Computed values

When atomic phosphorus adsorbed as a layer on Rh(100) (slab cell with a surface area of 1.16 nm²) is calculated with optB88-vdW//rev-vdW-DF2, the adlayer formation energy per adsorbate at 10.3/nm², with gaseous PH$_{3}$ and H$_{2}$ as reference states is -1.93 eV and the adlayer formation energy per adsorbate at 13.8/nm², with gaseous PH$_{3}$ and H$_{2}$ as reference states is -1.36 eV.
When an adlayer of CuCp on Al/Cu-terminated θ-CuAl2(101) (slab cell with a surface area of 1.41 nm²) is calculated with optB88-vdW//rev-vdW-DF2 (remark: not checked against measurements; may be far too high, as forms that rebuild the surface were set aside), the adlayer formation energy per adsorbate at 5.0/nm², with bulk Cu, gaseous CH$_{4}$ and gaseous H$_{2}$ as reference states is 5.86 eV.